Computed values

Formula  Symmetry  System  Method  Remark  Surface energy per unit area [J/m2]
Fe₅Ni₆Ge (001) surface  Immm  -  r2SCAN  -  2.18
Co₅Ga₆ (011) surface  Immm  spin polarization neglected  PBEsol  -  1.87
Ca2Fe2N3  C2/m  (001) surface  r2SCAN  -  1.06
Au3HfTe4  P-43m  (311) surface  r2SCAN  -  0.40
ordered Mg₁.₅Cd₀.₅Au₃ (201̄) surface  P2₁/m  -  r2SCAN  -  0.88
MgRu₂Sb (110) surface  Fm3̄m  -  PBEsol  -  1.79
AgCuCdSiTe₄ (103) surface  I4̄  another termination  r2SCAN+rVV10  may be polar  0.50
ordered In₀.₇₅Al₀.₂₅As (110) surface  I4̄2m  -  r2SCAN  -  0.64
CaMgTl (112) surface  Pnma  -  r2SCAN+rVV10  -  0.85
Pd₆Ag₃Ge (311̄) surface  P2₁/m  -  r2SCAN  -  1.23
Fe₄CoAl₂ (112̄3) surface  R3̄m  -  r2SCAN  -  2.28
V₇Ge (210) surface  Pm3̄  -  r2SCAN  -  2.73
TiRhSi (110) surface  Pnma  -  r2SCAN  -  2.41
Ba₃SrCa₂W₂O₁₂ (001) surface  P1  -  r2SCAN  may be polar  1.81
Na₂Pb₃S₄ (0001) surface  R3̄m  -  r2SCAN+rVV10  -  0.34
Gd11InAl20O48  F222  (100) surface  r2SCAN  -  1.72
Pt₂Al (012) surface  Pmma  -  r2SCAN  -  1.76
Hf2IrN2  I4/mmm  (001) surface  r2SCAN  -  1.62
Rh₁₆HfW₇O₄₈ (010) surface  Fmmm  -  r2SCAN  -  1.23
In₂Bi (101̄2) surface  P6₃/mmc  -  r2SCAN+rVV10  -  0.48
K₃Cu₃As₂ (0001) surface  R3̄m  -  r2SCAN  -  0.28
Bi₂TiO₅ (110) surface  Cmc2₁  -  r2SCAN+rVV10  -  0.98
PbPtSe (211) surface  P2₁3  -  r2SCAN  -  0.74
Ca2Au6Ge3  P-62m  (0001) surface  r2SCAN  -  0.86